Calculated properties

Within vdW-DF-cx, neutral antisite manganese on the iridium sublattice (site 2 of 2) in Ti2MnIr2NiAl2 (#115) (32-atom cell) is found to have a density of states within about 0.4 eV of the Fermi energy of 0.546 states/eV per atom, a DOS spin polarization near EF of -19.53 %, a total spin moment per cell of 1.63 μ_B and a largest on-site spin moment of 1.012 μ_B.
Hafnium on the titanium site (site 2 of 2) in Al4Ti3C6 (#166) (1 in 12) was studied in HSE06, where its density of states within about 0.4 eV of the Fermi energy equals 0.108 states/eV per atom.
Within r2SCAN, a neutral H interstitial in YMnPt6 (P4/mmm) (32-atom cell) is found to have a density of states within about 0.4 eV of the Fermi energy of 0.635 states/eV per atom, a DOS spin polarization near EF of 8.86 %, a total spin moment per cell of 18.29 μ_B and a largest on-site spin moment of 4.095 μ_B.
Palladium on the iridium site in Y3Ir2AgIn3 (#157) (1 in 6) was studied in rev-vdW-DF2, where its density of states within about 0.4 eV of the Fermi energy equals 0.603 states/eV per atom.
AgAuCu4Ga2Te8 (Imm2) was studied in r2SCAN, where its density of states within about 0.4 eV of the Fermi energy equals 0.453 states/eV per atom and its E_mix (ref. AuCu2GaTe4 and AgCu2GaTe4, both Amm2) equals -0.310 meV per atom.
Within r2SCAN, ScZrRuGa (#99) is found to have a density of states within about 0.4 eV of the Fermi energy of 0.356 states/eV per atom.
Zirconium on the tantalum site in ordered Ta0.5Nb0.5MoC (#156) (1 in 4) was studied in r2SCAN, where its density of states within about 0.4 eV of the Fermi energy equals 0.372 states/eV per atom.
Within r2SCAN+SOC, WSnS2Se2 (#187) is found to have a density of states within about 0.4 eV of the Fermi energy of 0.276 states/eV per atom.
Within r2SCAN+SOC, a neutral indium vacancy defect (site 5 of 5) in In12GaSn3 (#123) (32-atom cell) is found to have a density of states within about 0.4 eV of the Fermi energy of 0.478 states/eV per atom.
Within PBEsol, a neutral Al vacancy in TiRu4NiAl2 (R-3m) (32-atom cell) is found to have a density of states within about 0.4 eV of the Fermi energy of 0.904 states/eV per atom.
Within PBEsol, S substituting for B in ZrFe3B2 (P6/mmm) (1 in 12) is found to have a density of states within about 0.4 eV of the Fermi energy of 0.851 states/eV per atom, a DOS spin polarization near EF of -35.82 %, a total spin moment per cell of 12.8 μ_B and a largest on-site spin moment of 0.851 μ_B.
Pt5Sn (#65) was studied in WC, where its density of states within about 0.4 eV of the Fermi energy equals 0.809 states/eV per atom.
Within GAM, Fe substituting for Cu (site 2 of 2) in Ni2Ag2Cu2Al9 (P3m1) (1 in 6) is found to have a density of states within about 0.4 eV of the Fermi energy of 0.249 states/eV per atom.
Within HISS, a neutral nitrogen vacancy defect (site 2 of 3) in Ta2Nb3C2N3 (#156) (40-atom cell) is found to have a density of states within about 0.4 eV of the Fermi energy of 0.340 states/eV per atom.
W substituting for Hf in HfNi2Si2 (I4/mmm) (1 in 9) was studied in optPBE-vdW, where its density of states within about 0.4 eV of the Fermi energy equals 0.541 states/eV per atom.
Niobium on the molybdenum site in ScHfMo4 (#216) (1 in 16) was studied in PBEsol, where its density of states within about 0.4 eV of the Fermi energy equals 0.857 states/eV per atom.
Tin on the rhodium site in CsCl-type RhIn (#221) (1 in 16) was studied in PBEsol, where its density of states within about 0.4 eV of the Fermi energy equals 0.521 states/eV per atom.
Cesium on the potassium site in K2HfTaO6 (#225) (1 in 8) was studied in r2SCAN+SOC, where its density of states within about 0.4 eV of the Fermi energy equals 0.534 states/eV per atom.
Within AM05, gallium on the silicon site in Heusler MnCo2Si (#225) (1 in 8) is found to have a density of states within about 0.4 eV of the Fermi energy of 0.422 states/eV per atom, a DOS spin polarization near EF of 59.70 %, a total spin moment per cell of 38.98 μ_B and a largest on-site spin moment of 2.925 μ_B.
Nb substituting for Ta (site 2 of 2) in 6R-TaS2 (R3m) (1 in 8) was studied in optB86b-vdW, where its density of states within about 0.4 eV of the Fermi energy equals 0.533 states/eV per atom.
Within r2SCAN, a neutral Al vacancy in Ca6Al2O (C2/m) (36-atom cell) is found to have a density of states within about 0.4 eV of the Fermi energy of 0.630 states/eV per atom.
SrScPt2In (#119) was studied in r2SCAN, where its density of states within about 0.4 eV of the Fermi energy equals 0.612 states/eV per atom.
A neutral tellurium vacancy defect (site 2 of 2) in In4BiTe3 (#139) (32-atom cell) was studied in AM05, where its density of states within about 0.4 eV of the Fermi energy equals 0.383 states/eV per atom.
Nitrogen on the carbon site (site 2 of 2) in Ti5Al2C3 MAX phase (16.7% N) was studied in v2-sregTM, where its density of states within about 0.4 eV of the Fermi energy equals 0.361 states/eV per atom.
Within optPBE-vdW, cobalt on the nickel site in Mo3Ni (#223) (1 in 8) is found to have a density of states within about 0.4 eV of the Fermi energy of 1.124 states/eV per atom.
Within LDA, TiV5Sb2 (#115) is found to have a density of states within about 0.4 eV of the Fermi energy of 1.173 states/eV per atom.
Within HSE06, fluorine on the oxygen site in BaSrHfNbO6 (#216) (1 in 24) is found to have a density of states within about 0.4 eV of the Fermi energy of 0.245 states/eV per atom.
Within r2SCAN, Y2CoNiB2N2 (P-4m2) is found to have a density of states within about 0.4 eV of the Fermi energy of 0.310 states/eV per atom.
Within r2SCAN, neutral antisite platinum on the iron sublattice (next to 6 Ni, 4 Pd and 2 Pt) in Fe3PtPd3Ni5 (#6) (24-atom cell) is found to have a density of states within about 0.4 eV of the Fermi energy of 0.711 states/eV per atom, a DOS spin polarization near EF of -57.42 %, a total spin moment per cell of 26.54 μ_B and a largest on-site spin moment of 3.389 μ_B.
Zirconium on the hafnium site in Hf6CN (#163) (1 in 24) was studied in HSE06, where its density of states within about 0.4 eV of the Fermi energy equals 0.524 states/eV per atom.
Cu substituting for Hf in Hf2S (P63/mmc) (1 in 16) was studied in HSE06, where its density of states within about 0.4 eV of the Fermi energy equals 0.191 states/eV per atom.
A neutral Nb vacancy (site 1 of 2) in NbC (P63/mmc) (48-atom cell) was studied in HSEsol, where its density of states within about 0.4 eV of the Fermi energy equals 0.276 states/eV per atom.